{"formula": "beta-cobalt", "case": "(111) facet, 8.0 Å slab", "xc": "PET-OMat-S (machine-learned potential)", "E_surf [J/m2]": 2.06, "experimental value": "Co (Fm-3m): mean surface energy = 2.282 J/m² (high temperature, near melting point)"}
{"formula": "CdHgTe2", "sg": "R3m", "case": "(11-20) surface, 4.7 Å film", "xc": "DFT-LDA", "E_surf [J/m2]": 0.35}
{"formula": "AlGaS₃", "sg": "C2/m", "case": "(001) facet, 13.8 Å slab", "xc": "PET-OMat-S+D3(BJ) (machine-learned potential)", "E_surf [J/m2]": 0.87}
{"formula": "antiferrodistortive STO", "case": "(100) facet, 10.9 Å slab", "xc": "rigid-ion Morse (force field)", "remark": "doubtful", "E_surf [J/m2]": 1.66}